Computed values

At the r2SCAN+rVV10 level, Mo(110) with Sb in a quarter of its top layer (remark: the added element's arrangement is assumed) shows an Ed − EF (outermost-layer Mo atoms) of -0.26 eV.
At the transition-state theory on optB88-vdW//r2SCAN+rVV10 level, the reaction Ru(dmbd)(CO)2* + H2 → Ru(dmbd)(CO)(H2)* + CO (with the co-reactant's H-H bond parted) on amorphous Si3N4 with 4.3 NH2 and 4.3 NH per nm², carrying the product of Ru(dmbd)(CO)3 → Ru(dmbd)(CO)2* + CO (1.16 nm² cell, gas at 10 Pa) (remark: not checked against measurements; its edge-sharing tetrahedra may be unusually reactive; one patch of a glass that a learned potential made; the ligand could probably leave far faster unaided; the slab has a lower form; with estimated vibrations) shows a log k (base 10, k in s⁻¹) for the surface reaction from the adsorbed state at 250 °C of -9.1.
At the r2SCAN + one-dimensional multiphonon theory with HSE06 coupling level, rhenium on the zirconium site in monoclinic O2Zr (M_tot = 1 μ_B at q = -4, M_tot = 0 μ_B at q = -5) (remark: one charge is never the lowest (negative U); the repulsion is overstated; such values missed their lab check badly, and real capture can be far faster) shows an electron capture cross-section σn at room temperature via direct multiphonon emission, defect charge q = -4 before capture of 4.4e-23 cm².
At the transition-state theory on rev-vdW-DF2//r2SCAN+rVV10 level, the reaction Si-H* + Ru(tmm)(CO)3 → Si-Ru(CO)3(tmm·H)* (Ru(tmm)(CO)3 = tricarbonyl(trimethylenemethane)ruthenium) at a full inhibitor layer of butylphosphonic acid (bound by BuPO3H2 + H* → PC4H10O3* + H2; 5.1 per nm²), less one molecule per cell, on Si(100)-(2×1):H with one H per dimer atom (A = 1.18 nm², P = 10 Pa) (remark: not checked against measurements; a surface atom is drawn up, over an unknown barrier; from a constrained structure, not a true saddle; other bonds change too; with estimated vibrations) shows a log k (base 10, k in s⁻¹) for the surface reaction from the adsorbed state at 250 °C of -39.5.